Simulation summary

| Compound | Space group | Theory | Reuss bulk modulus K_R at 300 K (r2SCAN) [GPa] |
|---|---|---|---|
| C4A3 | I-43m | r²SCAN, Reuss's bound at 300 K | 98.6 |